{"formula": "SnSi7C4", "sg": "P3m1, No. 156", "xc": "DFT-r2SCAN", "density of states within about 0.4 eV of the Fermi level [states/eV per atom]": 0.190}